DFT results

[r2SCAN] Ni₂CoS₆ (Pbca): bulk modulus B = 99 GPa
[r2SCAN] Cs₂RbScF₆ (Fm3̄m): bulk modulus B = 36 GPa